Calculated properties

- gallium arsenide (space group F-43m), carbon on the arsenic sublattice at the Ga-core 90° Shockley partial dislocation, Burgers vector 1/6⟨112⟩, line along ⟨110⟩, glide plane (111), core structure: glide set, with the double-period reconstruction, one defect per 16.0 Å of line: HSE06 on r²SCAN geometries (remark: not checked against measurements) stable q (core site, EF − EV = Eg/2) 1 e, equilibrium charge state q in the bulk for EF = E_VBM + Eg/2 -1 e